Simulation summary

formula	space group	expt.	functional	remark	calculated band gap [eV]
SrLa2TeO7	Cmcm	-	HSE06	-	3.02
LaMgSiPS6	R3	-	DD-RSH-CAM with spin-orbit coupling	-	3.72
Ti2AgGa2Al3	Pmmm	-	r2SCAN	-	0.00
SnTa2O6	C2/c	-	HSE06	-	3.12
Cu2NiGe	Pmmn	-	HSE06	-	0.00
MgHg2ZnSe4	I-42m	-	G0W0 with spin-orbit coupling	-	1.32
TlBiO3	Pcca	-	r2SCAN+rVV10	-	1.03
Dy7As3Se6	P-31m	-	HSE06	4f levels left out	0.83
HgCd3Te4	I-42m	Cd0.75Hg0.25Te (alloy, F-43m): optical gap = 1.15 eV (film, electrodeposited as x = 0.72, annealed at 300 C with Hg loss, optical absorption)	HSE06	-	1.14
Cu2TiCl6	P-1	-	r2SCAN+rVV10	-	0.81
Ca2BiBr	I41/amd	-	HSE06	-	1.63
Hf2Ti3Sn4N3	R3m	-	r2SCAN	-	0.00
Y3Au3Sb4	I-43d	-	HSE06	-	0.97
In2Se2S	R-3m	-	HSE06	-	0.93
LiInTe	P4/nmm	-	HSE06	-	0.93
K11La13N2S23	Pm	-	HSE06	-	1.08
Sr8Au2Se7	R-3m	-	HSE06	-	0.81
Ca3TiO5	P4/mmm	-	HSE06	-	3.78
K4Hg2PoSe	I41/amd	-	HSE06	-	2.10
MoBe2	Fd-3m	-	PBEsol	-	0.00
BaSnSb2	I4/mcm	-	HSE06	-	0.00
NbZn2Ga	P4/mmm	-	revTPSS	-	0.00
NaMgCd3InO6	C2	-	HSE06	-	2.23
Ti6WO3	P63/mmc	-	r2SCAN	-	0.00